formula & system & theory & remark & result \\
\hline
reaction Al(iPr-amd)(C2H5)2* → Al(C2H5)2* + iPr-amd* on Al/Cu-terminated θ-CuAl2(101) & iPr-amd: N,N'-diisopropylacetamidinate & optB88-vdW//rev-vdW-DF2 & this method puts whole depositions too far uphill & reaction energy (each species adsorbed separately) 0.04 eV \\
SiH4* + I* → SiH3* + HI* on Mo(110) (6.2 I/nm² precoverage) & A = 1.12 nm² & rev-vdW-DF2 & not checked against measurements; the layer rearranges into a higher form than its reference, and a lower one may exist; it may split as it lands; an adsorbed state may be short-lived & reaction energy (each species adsorbed separately) 1.08 eV \\
amorphous SiO2 with 4.1 OH per nm² & reaction O-H* + O-B(OiPr)2* → (O)2B(OiPr)* + iPrOH (later ligand exchange; following O-H* + B(OiPr)3 → O-B(OiPr)2* + iPrOH; the grafted B is bonded to one O of the surface), 1.45 nm² cell & HSE06-D3(BJ)//r2SCAN+rVV10 with a CCSD(T) cluster correction & not checked against measurements; one patch of a glass that a learned potential made & reaction energy (to the separated products) 1.03 eV; reaction energy (to the adsorbed products, before desorption) 0.60 eV; desorption energy of the gaseous product 0.43 eV \\
the reaction Si2H6* → SiH3SiH2* + H* on Rh(211) precovered with 1.7 acac per nm² & 1.78 nm² cell, acac: acetylacetonate & rev-vdW-DF2 & not checked against measurements; it may split as it lands & reaction energy (each species adsorbed separately) -1.97 eV \\